First-principles data

1. Al1 Fe2 Ga1 Ni2 Ti2 [P-4m2]: r²SCAN resistivity times mean free path along worst axis 16.2 ×10⁻¹⁶ Ω m²